Computed values

Formula, System, Method, Remark, Result
near-interface O interstitial in SiO₂/Si(001), "0.4 Å into the Si from interface 1, bonded to 2 Si at charge +2, bonded to 2 Si at charge -2", TASK, one site in one model; includes a wider rearrangement of the stack; the defect moves or rebonds away from this site; its depth differs with its charge; the same calculation in HSE06 missed its lab check, effective correlation energy U (charge +1) -2.48 eV
interstitial H near the interface of SiO₂ on the polar faces of Al₀.₂₅Ga₀.₇₅N, "SiO₂/Al₀.₂₅Ga₀.₇₅N(0001̄) (N face) interface 2, 4.8 Å into the Al₀.₂₅Ga₀.₇₅N, 1 N bonded at q = +1, 3 Al bonded at q = -1", DFT-HSE06, one site in one model; this method missed its lab check, effective correlation energy U (charge 0) -2.08 eV
an O vacancy near the interface of SiO2 on 4H-SiC(1-100), "2.0 Å into the amorphous SiO2 from interface 1, at a site bonded to 2 Si", DFT-HSE06, one site in one model; a nearby site is lower; a lower state of another sort isn't counted; the carrier is trapped on other atoms nearby; this method missed its lab check, effective correlation energy U (charge 0) 4.21 eV; effective correlation energy U (charge -1) 0.76 eV